Calculated properties

CaCuP4O12 (C2/c), at 300 K | DFT-r2SCAN | four-phonon share of heat-carrying phonon scattering in per cent: 8 | off-diagonal contribution to lattice thermal conductivity in percent: 24
orthorhombic Ca2SnO4 (Pbam, no. 55), chlorine substituting for oxygen, Wyckoff position 4g (0.23, 0.05, 0), chemical potential limit giving the lowest defect formation energy | r²SCAN with HSE06 band edges | formation energy with the Fermi level at midgap: 0.86 eV
orthorhombic CrFeCo2 (Imm2, no. 44) | r²SCAN with spin–orbit coupling | orbital contribution to the Cr magnetic moment with spins oriented along the a axis: -0.007 μ_B | orbital contribution to the Fe magnetic moment with spins oriented along the a axis: 0.045 μ_B | m_orb(Cr) for M ∥ b: -0.009 μ_B | m_orb(Fe) for M ∥ b: 0.045 μ_B
Gd2.667Y0.333GaO6 (Cmc2_1, no. 36), random mixed crystal | DFT-HSE06 | calculated bandgap: 5.3 eV
tetragonal Ti2Pd2AlSb (I-42d, no. 122), carbon substituting for antimony | DD-RSH-CAM | trap level Et − Ev (+1/0): 0.08 eV
trigonal RbYHgCl6 (P-31c, no. 163) | r²SCAN+rVV10 | Vzz(Hg): -0.30 ×10²¹ V/m² | EFG asymmetry parameter η at the Hg site: 0.00 | magnitude of CQ(Hg): 2.82 MHz | frequency of the uppermost Hg NQR line: 1.41 MHz
K6AgF12 (R-3) | DFT-r2SCAN | saturation magnetization: 0.032 T
rhombohedral Ge3As2Te6 (R3m, no. 160) | r²SCAN with spin–orbit coupling (remark: The undoped crystal's own electrons and holes change the coefficient by 10 μV/K or more up to 10²⁰ per cm³ at 300 K, up to 10²⁰ at 600 K and up to 10²⁰ at 900 K, and the second set's often at heavier doping and lower temperature too. Those values hang on the overlap, and on giving electrons and holes the same relaxation time. r2SCAN can close a real gap. HSE06 gives these bands no gap) | undoped conductivity σ along lattice vector c divided by scattering time τ at 300 K: 9.8 ×10¹⁸ per Ω m s | undoped conductivity σ along lattice vector c divided by scattering time τ at 600 K: 12 ×10¹⁸ per Ω m s | undoped conductivity σ along lattice vector c divided by scattering time τ at 900 K: 14 ×10¹⁸ per Ω m s
HfGa2 (I41/amd), electrons | r²SCAN with spin–orbit coupling (remark: The undoped crystal's own electrons and holes change the coefficient by 10 μV/K or more up to 10²¹ per cm³ at 300 K, up to 10²¹ at 600 K and up to 10²¹ at 900 K, and the second set's often at heavier doping and lower temperature too. Those values, of which some even have their sign reversed, hang on the overlap, and on giving electrons and holes the same relaxation time. HSE06 gives these bands no gap) | S (300 K, doping 1e+18 cm⁻³): 4 uV/K | S (300 K, doping 1e+19 cm⁻³): 4 uV/K | S (300 K, doping 1e+20 cm⁻³): 3 uV/K | S (300 K, doping 1e+21 cm⁻³): 2 uV/K
cubic RuSe2 (Pa-3, no. 205) | HSE06 with spin–orbit coupling | intrinsic Seebeck coefficient at 900 K: -538 uV/K
Gd2Zn(SO4)2(TeO3)2 (P-1), at 300 K | DFT-r2SCAN | wavenumber below which vibrational modes carry 90% of the heat current: 158 cm-1
Ba4AgAuO6 (Cmcm), Au on Ba's site, site 8g at 0.15 0.93 0.25 | r²SCAN with HSE06 band edges | trap depth Ec − Et (−1/−3): 0.65 eV
LuNb6Cl18 (R-3) | r²SCAN+rVV10 | shortest Nb–Cl distance: 2.43 Å | shortest Lu–Cl distance: 2.59 Å
rhombohedral Y6WO12 (R-3, no. 148), chromium substituting for tungsten, under the most favorable growth conditions for the defect | r²SCAN with HSE06 band edges (remark: further charges may be stable) | formation energy with the Fermi level at midgap: 1.25 eV
tetragonal Cu2MgSnSe4 (P-42m, no. 111) | GW (G0W0 from HSE06) | calculated direct band gap: 0.94 eV
monoclinic Ca6PN2 (C2/m, no. 12) | DFT-r2SCAN | mean Bader atomic volume of calcium: 18.5 Å³ | mean Bader atomic volume of phosphorus: 46.0 Å³ | mean Bader atomic volume of nitrogen: 23.6 Å³
orthorhombic PtSi2 (Cmce, no. 64) | DFT-r2SCAN | Vzz(Pt): 4.16 ×10²¹ V/m² | EFG asymmetry parameter η at the Pt site: 0.46
high-pressure clinoenstatite (MgSiO3) (C2/c, no. 15), silicon-on-magnesium antisite, 4e site, x = 0, y = 0.1, z = 0.25, in the growth limit that most favours the defect | r²SCAN with HSE06 band edges (remark: further charges may be stable) | formation energy with the Fermi level at midgap: 1.37 eV
tetragonal LaAuZnAl2 (I-4m2, no. 119), 197Au Mössbauer parameters | DFT-r2SCAN | quadrupole splitting (QS) at the Au site: -1.20 mm/s | Vzz(Au): -11.3 ×10²¹ V/m² | EFG asymmetry parameter η at the Au site: 0.00
Zr2CrAl3 (P63/mmc) | r²SCAN with spin–orbit coupling | orbital magnetic moment of zirconium with spins along c: -0.015 μ_B | orbital contribution to the Zr magnetic moment with spins oriented along the a axis: -0.015 μ_B | orbital contribution to the Cr magnetic moment with spins oriented along the a axis: -0.018 μ_B
orthorhombic ZrCr2 (Cmcm, no. 63) | DFT-r2SCAN | Weiss temperature: -2630 K
rhombohedral Sr2MgIr (R3m, no. 160), 193Ir Mössbauer parameters | r²SCAN+rVV10 | quadrupole splitting (QS) at the Ir site: 1.02 mm/s | Vzz(Ir): 6.61 ×10²¹ V/m² | EFG asymmetry parameter η at the Ir site: 0.00
corundum-type Mg4Nb2O9, chlorine substituting for oxygen, 12g site at (0.03, 0.35, 0.92) | r²SCAN with HSE06 band edges | trap depth Ec − Et (+1/0): 0.86 eV | trap depth Ec − Et (0/−1): 0.53 eV
Tl(10-10) contact to 1L PbI2 | r²SCAN+rVV10 with HSE06 band edges (remark: this method failed a lab check: a barrier's change between two contacts, against spectra) | electron injection barrier: -0.509 eV
O-Ti glass (33.3 at.% Ti, balance O), carbon at an interstitial site, averaged over sites | DFT-HSE06 (remark: this method failed its lab check; a learned potential made the glass) | trap level Et − Ev (+3/+2): 2.97 eV | trap depth Ec − Et (+3/+2): 1.27 eV | trap level Et − Ev (+4/+2): 3.15 eV | trap depth Ec − Et (+4/+2): 1.09 eV | trap level Et − Ev (+2/0): 3.57 eV | trap depth Ec − Et (+2/0): 0.67 eV
cubic Cs2IrCl6 (Fm-3m, no. 225) | r²SCAN+rVV10 | mean Bader atomic volume of cesium: 34.5 Å³ | mean Bader atomic volume of iridium: 14.0 Å³ | mean Bader atomic volume of chlorine: 28.9 Å³
Co2Ir (P6/mmm), 193Ir Mössbauer spectrum | DFT-r2SCAN | quadrupole splitting (QS) at the Ir site: -1.13 mm/s | Vzz(Ir): -7.31 ×10²¹ V/m² | EFG asymmetry parameter η at the Ir site: 0.00
AlPO4(10-10) (P3_121) on top of GeO2(10-10) (P3_121) | r²SCAN+rVV10 with HSE06 band edges | ΔEv (AlPO4 relative to GeO2): 0.50 eV | ΔEc (AlPO4 relative to GeO2): 2.91 eV
Ni14RuIr (Amm2) | r²SCAN with spin–orbit coupling | orbital magnetic moment of ruthenium with spins along c: 0.045 μ_B | orbital magnetic moment of iridium with spins along c: 0.008 μ_B | orbital contribution to the Ru magnetic moment with spins oriented along the a axis: 0.040 μ_B | orbital contribution to the Ir magnetic moment with spins oriented along the a axis: 0.011 μ_B
Si3N4 glass, selenium substituting for silicon, averaged over sites | DFT-HSE06 (remark: this method failed its lab check in oxides; a learned potential made the glass) | trap level Et − Ev (+2/+1): 0.66 eV | trap depth Ec − Et (+2/+1): 3.55 eV
Zr3Co2CuAl3 (P-62m) | DFT-r2SCAN | Weiss temperature: -67 K | spin-wave bandwidth: 709 meV | speed of the fastest magnons: 170 km/s | min. magnon speed: 120 km/s
orthorhombic Y3Co3Al (Cmcm, no. 63) | r²SCAN with spin–orbit coupling | m_orb(Al) for M ∥ b: -0.003 μ_B | orbital contribution to the Al magnetic moment with spins oriented along the a axis: 0.000 μ_B